DFT results

At the DFT-PBEsol level, the (311) surface of Mn3Ge (Pm-3m) (5.4 Å film) (remark: doubtful) shows an avg. NN distance r_NN of 2.462 Å, a slab thickness between the outermost nuclei of 4.317 Å and a shortest interatomic distance of 2.421 Å.